Calculated properties

Within r²SCAN, the (001) facet of HfGe2 (Fddd, No. 70) is found to have a WF of 3.65 eV.
Ba2HgPdO4 (P4/mmm, No. 123) was studied in r2SCAN+rVV10, where its average volume per atom equals 19.1 Å³/atom.
NaBaBr3 (Pnma, No. 62) was studied in DD-RSH-CAM with spin-orbit coupling, where its theoretical minimum direct energy gap less the fundamental gap with the dielectric-dependent range-separated hybrid DD-RSH-CAM equals 0.00 eV.
TaW3 (P4/mmm, No. 123) was studied in PBEsol, where its heat of formation equals -0.09 eV/atom.
Within r²SCAN, the (11-20) facet of Al7Si2P7 (R3m, No. 160) is found to have a specific surface energy of 1.00 J/m².
ZnAlON (Pna2_1, No. 33) was studied in r²SCAN, where its r2SCAN-calculated ε_inf equals 4.18.
Within r²SCAN, NaAsP2O7 (P1) is found to have a bulk modulus K of 48 GPa.
Within r2SCAN+U, InVO3 (P6_3mc, No. 186) is found to have a ρ of 5.98 g/cm³ and an energy relative to competing phases of 91 meV/atom.
Pb2MnTiO6 (I4mm, No. 107) was studied in r2SCAN+U, where its G equals 52 GPa and its Young's modulus E equals 133 GPa.
ZnIn5O8 (F-43m, No. 216) was studied in r2SCAN+rVV10, where its ρ equals 6.83 g/cm³, its energy relative to competing phases equals 68 meV/atom, its atomization energy per atom equals 4.45 eV/atom and its total density of states (TDOS) at EF equals 0.08 per eV per atom.
Within PBEsol, the (001) surface of Ti7Ta3C8 (Pm) is found to have a specific surface energy of 2.85 J/m².
Within r2SCAN+D4, the (001) surface of GeTe (Pnma) is found to have a specific surface energy of 0.30 J/m².